| crystal | case | functional | remark | result |
|---|---|---|---|---|
| an N vacancy near the interface of SiO2 on the polar faces of GaN | 3.9 Å into the GaN from interface 1, the Ga face, (0001), of GaN against SiO2 | TASK | one site in one model; one charge is only metastable; the same calculation in HSE06 missed its lab check | transition level above valence band of GaN (+2/+1) -0.05 eV |
| H_i at the Si3N4/GaN interface for both polarities of GaN | in a-Si3N4, 4.7 Å from the Si3N4/GaN(000-1) interface (N face, interface 2), bound to 1 N for q = +1 and 1 Si for q = -1 | r2SCAN | one site in one model; one charge is only metastable; the same calculation in HSE06 missed its lab check | transition level above valence band of GaN (+1/-1) 2.52 eV |